{"compound": "monoclinic H₄Lu₄S₂SeTe", "space_group": "C2/m", "method": "r²SCAN", "mean bond length between the Lu site and its 3 nearest neighbours [angstrom]": 2.156}